First-principles data

When Cd<sub>5</sub>Be<sub>3</sub>Se<sub>4</sub>Te<sub>4</sub> (No. 160) is calculated with GGA-PBEsol (remark: doubtful: the gap is so narrow that the bands may be inverted), the hole conductivity effective mass (directional harmonic mean) is 0.246 m_e.
When Ga<sub>2</sub>In<sub>5</sub>P<sub>7</sub> (No. 44) is calculated with r²SCAN, the hole conductivity effective mass (directional harmonic mean) is 0.215 m_e and the highest zone-center phonon frequency of the computed cell is 361.1 1/cm.
We ran r²SCAN on RbLi2P (R-3m) and found that its hole conductivity effective mass (directional harmonic mean) is 0.489 m_e.
When NaAlSnTe<sub>3</sub>Se (No. 1) is calculated with GGA-PBEsol, the hole conductivity effective mass (directional harmonic mean) is 0.999 m_e, the G<sub>H</sub> is 6.40 GPa, the Hill-averaged Young's modulus is 16.85 GPa, the highest zone-center phonon frequency of the computed cell is 354.4 1/cm, the mixing energy relative to NaAlSnSe<sub>4</sub> and NaAlSnTe<sub>4</sub> in the I-4 structure is 1.114 meV per atom and the Poisson's ratio (Voigt–Reuss–Hill average) is 0.316.
We ran r²SCAN on MgHg3Se2Te2 (Cmm2) (remark: doubtful: the gap is so narrow that the bands may be inverted) and found that its hole conductivity effective mass (directional harmonic mean) is 0.109 m_e.
When Be<sub>2</sub>Hg<sub>2</sub>SeS<sub>3</sub> (No. 6) is calculated with optPBE-vdW, the hole conductivity effective mass (directional harmonic mean) is 0.367 m_e, the G<sub>H</sub> is 27.19 GPa, the Hill-averaged Young's modulus is 71.32 GPa, the highest zone-center phonon frequency of the computed cell is 554.5 1/cm, the Poisson's ratio (Voigt–Reuss–Hill average) is 0.311 and the polycrystalline P-wave velocity is 4.100 km s⁻¹.
When Mg2BeCd3Te6 (P3m1) is calculated with GGA-PBEsol, the hole conductivity effective mass (directional harmonic mean) is 0.277 m_e, the G<sub>H</sub> is 13.84 GPa, the Hill-averaged Young's modulus is 37.34 GPa, the elastic modulus C<sub>11</sub> is 59.91 GPa and the elastic modulus C<sub>12</sub> is 30.59 GPa.
We ran LDA+U on LaYV2O8 (I-4m2) (remark: doubtful) and found that its hole conductivity effective mass (directional harmonic mean) is 1.426 m_e.